Computed values

At the HSE06 level, tetragonal CuGa₂AsTe₂ (#119) shows a net magnetization of 0.00 Bohr magnetons per atom.
According to r²SCAN+U+rVV10, tetragonal Rb₂NiCl₅ (#123) has a net magnetization of 0.00 Bohr magnetons per atom.